First-principles data

According to PBE+D3(BJ), a 2D sheet of Cd2AsI (No. 156) (3-layer-thick film) has a cleaving energy of 0.3 J/m2.
At the PET-OMAD-S (machine-learned potential) level, the (110) face of Hf3TiCN3 (No. 99) (6.8-Å-thick slab) shows a surface energy per unit area of 1.5 J/m2.
According to PET-OMat-S (machine-learned potential), Al3In2BN6 (No. 1) has a G_VRH of 109.5 GPa, a Young's modulus (Voigt–Reuss–Hill average) of 273.8 GPa, a frequency of the highest optical mode at Γ in the computed cell of 782.0 1/cm, an excess enthalpy over a mechanical mixture of Cm AlInN2 and Cm AlBN2 of 40.49 meV/atom, a ν (Hill average) of 0.250 and a longitudinal sound speed in the polycrystalline material of 8.072 km s⁻¹.
At the DFT (PBEsol) level, the (11-20) face of ordered GaP0.25As0.75 (No. 160) (6.0-Å-thick slab) (remark: doubtful: it includes the strain energy of another functional's geometry) shows a surface energy per unit area of 0.8 J/m2.
At the vdW-DF level, a 2D sheet of YBr (No. 164) (1 ML) shows an electronic density of states near the Fermi level (within about 0.2 eV) of 1.423 states/eV per atom.
At the rev-vdW-DF2 level, the point defect P_Te (next to 3 Sc) in ScGeSbTe4 (No. 160) (sublattice concentration 1/16) shows an electronic density of states near the Fermi level (within about 0.4 eV) of 0.128 states/eV per atom.
According to DFT (PBEsol), La2CuSi3 (P-6m2) has an a-axis lattice constant of 4.105 Å and a cell parameter along the c axis of 8.514 Å.
According to PBE+D3(BJ), the (010) face of ordered Sn0.5Si0.5O2 (No. 65) (6.5-Å-thick slab) has an IP of 7.4 eV.
At the DFT (PBEsol) level, the point defect Cu_Ni in Co2NiAl (No. 139) (sublattice concentration 1/8) shows an a-axis lattice constant of 3.532 Å, a cell parameter along the c axis of 7.028 Å, a ⟨d⟩ from the doped site to its 12 NNs of 2.508 Å and a volumetric strain based on volume per atom of 0.342 %.
According to r2SCAN meta-GGA, the (100) face of C49 TiSi2 (No. 63) (3.5-Å-thick slab) has a calculated VBM–CBM gap of 0.0 eV. When bulk TiSi2 (C49, Cmcm) is measured, the band gap is 0 eV (metallic, no gap).
At the DFT (PBE) level, the point defect Ge_Ga (site 2 of 4) in InGa2N3 (No. 156) (sublattice concentration 1/12) (remark: doubtful: it includes the strain energy of another functional's geometry) shows a ΔE_sub of 1.2 eV.
According to r2SCAN meta-GGA, the (010) surface of CoNiSi2 (Pmn21) (5.2 Å film) has an electronic density of states near the Fermi level (within about 0.2 eV) of 0.855 states/eV per atom.
According to SCAN, ordered Sn0.5Si0.25Ge0.25O2 (No. 47) has a volume of 10 Å³ per atom.
At the HSE06 hybrid DFT level, the point defect Cu_Hg in Cd2HgS3 (No. 156) (sublattice concentration 1/4) shows a calculated max. energy gap near EF of 1.202 eV and a calculated E_LUMO − E_HOMO of 0.000 eV.
At the vdW-DF level, a neutral S vacancy (next to 1 Cd and 3 Zn) in Cd2Zn3S4Se (Cm) (30-atom cell, from the pure elements) (remark: doubtful: it includes the strain energy of another functional's geometry) shows an E_form of 3.2 eV.
According to DFT (PBEsol), the (010) face of BeHgZnTe3 (No. 8) (8.5-Å-thick slab) has an electron affinity χ of 3.6 eV.
According to DFT-LDA, the (110) face of cubic BAs (11.9-Å-thick slab) has an IP of 5.3 eV.
At the DFT (PBEsol) level, the point defect W_Mo× (site 1 of 2) in ordered W0.2Mo0.8C (No. 38) (30-atom supercell, referenced to the pure elements) shows an E_form of 0.0 eV.
At the MACE-MPA-0 (machine-learned potential) level, the (010) face of Ru3NiPt2Al6 (No. 65) (6.4-Å-thick slab) shows a surface energy per unit area of 1.6 J/m2.
At the DFT-LDA level, δ′-Ti2N shows an electronic density of states near the Fermi level (within about 0.2 eV) of 0.413 states/eV per atom.
According to DFT (PBEsol), Ti5NbN6 (P-3m1) has a formation energy of -1.8 eV per atom.
According to HSE06 hybrid DFT, the (010) face of Sc2TiSiO7 (No. 8) (8.7-Å-thick slab) has an electron affinity χ of 1.8 eV.
According to MACE-MPA-0 (machine-learned potential), Ni3Ga2Sb2 (No. 12) has an incompressibility of 73 GPa.
According to DFT (PBEsol), Na2Li2TeSe (R3m) has an a-axis lattice constant of 4.723 Å, a cell parameter along the c axis of 23.06 Å, a ρ of 2.980 g/cm³, an average nearest-neighbor distance ⟨dNN⟩ of 2.818 Å and a shortest interatomic contact of 2.743 Å.
At the optB88-vdW level, the (110) surface of TiWSi4 (F222) (8.1 Å film) (remark: doubtful: it includes the strain energy of another functional's geometry) shows a surface energy per unit area of 2.4 J/m2.
According to HSEsol, InSbSTe2 (No. 160) has a calculated Eg^dir of 0.553 eV.
According to LAK, monoclinic ZrO2 (No. 14) (remark: doubtful: it includes the strain energy of another functional's geometry) has a formation energy of -3.8 eV per atom. When it is measured, the formation enthalpy is -1097.5 kJ/mol (baddeleyite, 298.15 K).
At the DFT (PBEsol) level, Sr2VTaO6 (P4/mmm) (remark: doubtful: it includes the strain energy of another functional's geometry) shows a formation energy of -3.0 eV per atom.
According to optB88-vdW, the (110) face of B2 RuSi (8.2-Å-thick slab) has a workfunction of 5.3 eV.
At the DFT (PBEsol) level, the (110) surface of rock-salt CsCl (Fm-3m) (12.5 Å film) shows a calculated VBM–CBM gap of 4.1 eV. In experiments on bulk CsCl (CsCl type, Pm-3m), the band gap is 8.3 eV (mostly low-temperature values).
At the DFT (PBEsol) level, KSn2AsBr2 (No. 187) (remark: without LO-TO splitting) shows an ω_max(Γ) of 161 1/cm.
According to r2SCAN meta-GGA, the point defect S_i× in Sc2O2S (No. 194) (calculated in a cell of 30 atoms) has a calculated max. energy gap near EF of 1.063 eV and a calculated E_LUMO − E_HOMO of 1.063 eV.